Simulation summary

We ran r2SCAN+rVV10 on the reaction BH2* + H* → BH* + H2(g) (elimination from an adsorbed fragment; the group's H leaves with the other site's H) at neighbouring atoms of two dimers in one row (Ge-BH2 and Ge-H) on otherwise H-covered Si(001)-2×1 (2.36 nm² cell) (remark: other bonds change too; the surface rearranged as it relaxed) and found that its H-H distance at the transition state (a bond that the reaction forms) is 0.78 Å, its B-H distance at the transition state (a bond that the reaction breaks) is 1.97 Å, its Ge-H distance at the transition state (a bond that the reaction breaks) is 2.54 Å and its lower bound on the transition state's imaginary frequency is 283 cm-1.

We ran r2SCAN+rVV10 on the reaction Si-H* + Si3H8 → Si-SiH(SiH3)2* + H2 on H-terminated Si(100)-(2×1), one H per surface dimer atom (1.18 nm² supercell) and found that its H-H distance at the transition state (a bond that the reaction forms) is 0.79 Å, its Si-Si distance at the transition state (a bond that the reaction forms) is 3.78 Å, its Si-H distance at the transition state (a bond that the reaction breaks, shorter of two) is 2.23 Å, its Si-H distance at the transition state (a bond that the reaction breaks, longer of two) is 2.47 Å and its lower bound on the transition state's imaginary frequency is 257 cm-1.